{"compound": "orthorhombic As3In4P", "space_group": "Pmm2", "method": "r2SCAN meta-GGA", "ε_∞": 12.07}
{"compound": "CuBe4O5", "space_group": "P-4m2", "method": "HSE06, on the structure from r2SCAN+U", "ε_∞": 3.45}